With MACE-MPA-0 (machine-learned potential), we obtain for Ca3Pd2As4 (C2/m) a shear modulus (VRH average) of 24.53 GPa, an E_VRH of 64.55 GPa, a polycrystalline Poisson's ratio ν (Hill average) of 0.316, a longitudinal wave speed cL in a polycrystal of 4.150 km/s, an isotropic aggregate VS of 2.154 km/s and a Debye characteristic temperature from elastic data of 255.8 K. Calculations on MnCoNi2 (No. 123) with MEAM (force field) yield a shear modulus (VRH average) of 74.38 GPa, an E_VRH of 196.3 GPa, an elastic stiffness coefficient c11 of 244.4 GPa, an elastic stiffness coefficient c12 of 141.9 GPa, an elastic stiffness coefficient c13 of 151.4 GPa and an elastic stiffness coefficient c33 of 258.3 GPa. Calculations on PtSnSe (Pca21) with PET-OMat-S (machine-learned potential) yield a shear modulus (VRH average) of 49.23 GPa, an E_VRH of 127.6 GPa, a polycrystalline Poisson's ratio ν (Hill average) of 0.296, a longitudinal wave speed cL in a polycrystal of 4.093 km/s, an isotropic aggregate VS of 2.203 km/s and a Debye characteristic temperature from elastic data of 263.6 K. Calculations on MgPtPd4 (No. 65) with EAM (force field) yield a shear modulus (VRH average) of 36.00 GPa, an E_VRH of 100.2 GPa, a polycrystalline Poisson's ratio ν (Hill average) of 0.391, a longitudinal wave speed cL in a polycrystal of 4.180 km/s, an isotropic aggregate VS of 1.768 km/s and a Debye characteristic temperature from elastic data of 238.7 K. Calculations on Y2Ni2Sn (P4/mbm) with SevenNet-l3i5 (machine-learned potential) yield a shear modulus (VRH average) of 22.91 GPa, an E_VRH of 63.25 GPa, an elastic stiffness coefficient c11 of 114.5 GPa, an elastic stiffness coefficient c12 of 80.85 GPa, an elastic stiffness coefficient c13 of 77.79 GPa and an elastic stiffness coefficient c33 of 98.37 GPa. Calculations on TiC2O6 (No. 14) with PBEsol yield a shear modulus (VRH average) of 18.34 GPa, an E_VRH of 45.72 GPa and a polycrystalline Poisson's ratio ν (Hill average) of 0.247. With MACE-MPA-0 (machine-learned potential), we obtain for NiPd5InSn (Amm2) a shear modulus (VRH average) of 42.86 GPa, an E_VRH of 116.3 GPa, a maximum zone-centre phonon frequency ω_max of the modelled cell of 194.1 cm⁻¹, an enthalpy of mixing ΔH_mix from the P-6m2 end members Ni6InSn and Pd6InSn of 17.70 meV atom⁻¹, a polycrystalline Poisson's ratio ν (Hill average) of 0.357 and a longitudinal wave speed cL in a polycrystal of 4.245 km/s. With PBEsol, we obtain for SrMg2F6 (P-31m) a shear modulus (VRH average) of 32.15 GPa, an E_VRH of 83.83 GPa, an elastic stiffness coefficient c11 of 120.6 GPa, an elastic stiffness coefficient c12 of 54.41 GPa and an elastic stiffness coefficient c13 of 52.50 GPa. Calculations on Be3Zn3Si5GeAs12 (No. 1) with PET-MAD-S 1.6 (machine-learned potential) yield a shear modulus (VRH average) of 50.41 GPa, an E_VRH of 122.7 GPa, a maximum zone-centre phonon frequency ω_max of the modelled cell of 516.1 cm⁻¹, an enthalpy of mixing ΔH_mix from the C2 end members BeZnSi2As4 and BeZnGe2As4 of -0.527 meV atom⁻¹, a polycrystalline Poisson's ratio ν (Hill average) of 0.217 and a longitudinal wave speed cL in a polycrystal of 5.548 km/s. With PBEsol, we obtain for Fr2TlRhF6 (No. 225) a shear modulus (VRH average) of 14.74 GPa, an E_VRH of 39.38 GPa, an elastic stiffness coefficient c11 of 73.10 GPa, an elastic stiffness coefficient c12 of 23.30 GPa and an elastic stiffness coefficient c44 of 10.23 GPa. With PET-MAD-S 1.6 (machine-learned potential), we obtain for Cd4HgS4Se (No. 44) a shear modulus (VRH average) of 14.38 GPa, an E_VRH of 39.81 GPa, a polycrystalline Poisson's ratio ν (Hill average) of 0.384, a longitudinal wave speed cL in a polycrystal of 3.749 km/s, an isotropic aggregate VS of 1.627 km/s and a Debye characteristic temperature from elastic data of 184.2 K. Calculations on Ti6WAl5 (No. 65) with EAM (force field) (remark: doubtful: it relaxed to a cell whose proportions differ from the given one's by over 8%) yield a shear modulus (VRH average) of 21.75 GPa, an E_VRH of 58.81 GPa, a polycrystalline Poisson's ratio ν (Hill average) of 0.352, a longitudinal wave speed cL in a polycrystal of 4.462 km/s, an isotropic aggregate VS of 2.134 km/s and a Debye characteristic temperature from elastic data of 274.9 K.